Cs2MnTiS4 (cesium manganese titanium sulfide) in Fddd, #70 by r²SCAN+rVV10 → electron effective mass m* 2.70 m_e
Sr-Ni-Ga compound Sr2Ni2Ga3 in C2/m, #12 by DFT-r2SCAN → CIE L* 75, CIE a* 0.00, yellowness (b*) 1, CIELAB chroma 1
ZrVO4 (zirconium vanadium oxide) in I41/a, #88 by r²SCAN+U → electron effective mass m* 2.00 m_e
Fe1 Mo2 O10 in P-1, #2 by r²SCAN+rVV10 → second-order elastic constant C11 23.5 GPa, second-order elastic constant C12 18.5 GPa, second-order elastic constant C13 20.5 GPa, second-order elastic constant C22 85.5 GPa, second-order elastic constant C23 33.9 GPa, second-order elastic constant C33 105 GPa
Na3Tl3SnI8 (sodium thallium tin iodide) in R-3m, #166 by r²SCAN+rVV10 → Tl 6s orbital occupancy per atom 2.0, centroid of the occupied Tl 6s PDOS (E_VBM = 0) -4.08 eV, Tl 6p orbital occupancy per atom 0.9, Sn 5s orbital occupancy per atom 2.0, centroid of the occupied Sn 5s PDOS (E_VBM = 0) -5.13 eV, Sn 5p orbital occupancy per atom 1.6
LiPdGa2 in Fm-3m by DFT-r2SCAN → density of states at the Fermi energy 0.20 per eV per atom
Nb-Rh-Zn compound Nb2Rh9Zn in P4/mmm, #123 by DFT-r2SCAN → 4d-projected local density of states at the Fermi level per eV per niobium atom 0.44, 4d-projected local density of states at the Fermi level per eV per rhodium atom 0.69, 3d-projected local density of states at the Fermi level per eV per zinc atom 0.030
Nb3 O12 Rb1 Te2 in Pbcm, #57 by DFT-r2SCAN → Rb 4p orbital occupancy per atom 6.0, centroid of the occupied Rb 4p PDOS (E_VBM = 0) -8.46 eV, Nb 4d orbital occupancy per atom 2.5, centroid of the occupied Nb 4d PDOS (E_VBM = 0) -3.51 eV, Te 5s orbital occupancy per atom 1.3, centroid of the occupied Te 5s PDOS (E_VBM = 0) -7.68 eV
H5 I1 O6 in P21/c, #14 by r²SCAN+rVV10 → H 1s orbital occupancy per atom 0.3, centroid of the occupied H 1s PDOS (E_VBM = 0) -6.30 eV, I 5p orbital occupancy per atom 1.6, centroid of the occupied I 5p PDOS (E_VBM = 0) -6.60 eV, O 2p orbital occupancy per atom 4.9, centroid of the occupied O 2p PDOS (E_VBM = 0) -2.59 eV
Ni2HfSb (nickel hafnium antimonide) in P63/mmc, #194 by DFT-r2SCAN (remark: metallic, and in good metals electrons carry most of the heat) → Wiedemann–Franz estimate of κe at T = 300 K 15 W m⁻¹ K⁻¹, Pugh's ductility index (B/G) 2.37, longitudinal wave velocity 4.80 km/s, S-wave velocity VS 2.49 km/s, mean sound velocity vm 2.79 km/s, Debye temperature (ΘD) 333 K, minimum lattice thermal conductivity κ_min 0.87 W m⁻¹ K⁻¹
Sr2Ni3CuSb4 in P-4m2 by DFT-r2SCAN → modulus of rigidity 31.4 GPa, Young modulus 83.4 GPa, ν 0.33, D_calc 7.13 g/cm³, bulk modulus of elasticity 80.3 GPa, universal anisotropy index A^U 0.03
Ti3Al5 in I4/mmm by DFT-r2SCAN → unscreened Drude ħω_p 3.78 eV, unscreened plasma energy (minimum over polarisation directions) 2.97 eV, position of the lowest plasmon resonance 16.92 eV, plasmonic quality factor −ε1/ε2 at 633 nm 0.05, solar absorptance αs (opaque) 43 %, luminous transmittance of a 10 nm thick film 21 %